DFT results

lonsdaleite (carbon)
functional: DFT (PBEsol)
G_VRH: 532.6 GPa
Hill-averaged Young's modulus: 1147 GPa
elastic stiffness constant C11: 1217 GPa
elastic stiffness constant C12: 108.3 GPa
elastic stiffness constant C13: 19.18 GPa
elastic stiffness constant C33: 1337 GPa
expt.: C (diamond, Fd-3m): shear modulus = 535 GPa (isotropic average), Young's modulus = 1100 GPa (bulk)